First-principles data

PBE with spin-orbit coupling run on Li₂ZnSn [No. 216] finished: inversion energy at the PBE level (positive for normal, negative for inverted ordering) = 0.56 eV
r²SCAN+rVV10 run on AgSiF₅ [No. 82] finished: net spin moment = 0.00 Bohr magnetons per atom
r²SCAN+rVV10 run on CsNaPdP₂ [No. 63] finished: lowest optic-mode frequency ω_opt,min = 55 1/cm, highest Γ-point phonon frequency including LO–TO splitting = 509 1/cm, frequency ω for in-phase motion of sodium and its periodic copies = 130 1/cm
r²SCAN, of the electrons alone run on BaCaNCl [No. 160] finished: birefringence = 0.183, refractive index = 2.190
r²SCAN+D4 run on Al(SeH)Se [No. 6] finished: calculated bandgap = 3.41 eV
r²SCAN run on MoRuB₃ [No. 186] finished: net spin moment = 0.00 Bohr magnetons per atom
HSE06 run on Cu2WS4 [P-42m] finished: calculated minimum vertical gap between the valence and conduction bands = 2.66 eV
phonons alone in r²SCAN, at 300 K run on LiPd₂Cu [No. 123] finished: electron λ_mfp (300 K, r2SCAN) = 37.4 nm